DFT results

Within r2SCAN, polar orthorhombic (Pca21) ZrO2 with Nd on 6.25% of the cation sites and compensating vacancies on 1.56% of the O sites ((001) film, -2% biaxial strain, Zr30Nd2O63 SQS cell, single domain, axis 1 = long axis, axis 3 ∥ P (fluorite reference)) (remark: not checked against measurements) is found to have an elastic constant C11 of 395 GPa, an elastic constant C22 of 363 GPa, an elastic constant C33 of 388 GPa, an elastic constant C23 of 137 GPa, an elastic constant C13 of 127 GPa and an elastic constant C12 of 173 GPa.
Within r2SCAN, polar orthorhombic (Pca21) Hf0.25Zr0.75O2 with Ti on 3.12% of the cation sites (fully relaxed, one Zr24Hf7TiO64 special quasirandom structure (SQS), single-domain, x_1 along the long axis and x_3 along P, with P referenced to fluorite) (remark: not checked against measurements) is found to have an elastic constant C11 of 325 GPa, an elastic constant C22 of 383 GPa, an elastic constant C33 of 379 GPa, an elastic constant C23 of 119 GPa, an elastic constant C13 of 87 GPa and an elastic constant C12 of 119 GPa.
polar orthorhombic ZrO2 (space group Pca2_1) with 3.12% of the cations replaced by Ba and 3.12% by W (fully relaxed, one Zr30BaWO64 special quasirandom structure (SQS), single-domain, x_1 along the long axis and x_3 along P, with P referenced to fluorite) was studied in r²SCAN+rVV10 (remark: not checked against measurements), where its elastic constant C11 equals 308 GPa, its elastic constant C22 equals 360 GPa, its elastic constant C33 equals 334 GPa, its elastic constant C23 equals 123 GPa, its elastic constant C13 equals 86 GPa and its elastic constant C12 equals 124 GPa.
wurtzite-structure ZnO containing 16.7 at.% lithium and 16.7 at.% gallium relative to total cations (zero pressure, one Zn32Li8Ga8O48 SQS, single-domain state) was studied in LDA (remark: not checked against measurements), where its elastic constant C11 equals 187 GPa, its elastic constant C12 equals 106 GPa, its elastic constant C13 equals 93 GPa, its elastic constant C33 equals 190 GPa and its elastic constant C44 equals 38 GPa.